Calculations on tetragonal Ni2CeP2 in No. 139 ((100) biaxial strain, ε = +0.8%) with r2SCAN yield an energy relative to the unstrained cell of 1.554 meV/atom and a mean in-plane stress, positive in tension of 2.131 GPa.

With PBEsol, we obtain for trigonal Y3P2Bi in No. 164 a density of states within about 0.4 eV of the Fermi level of 0.294 states/eV per atom.

With HSE06+D3(BJ), we obtain for rhombohedral Sc2GeCl2 in No. 166 (in the unit cell of Y2GeCl2) a calculated band gap of 0.91 eV.

Calculations on A15 SnMo3 in No. 223 with HSE06 yield a density of states within about 0.2 eV of the Fermi level of 0.421 states/eV per atom.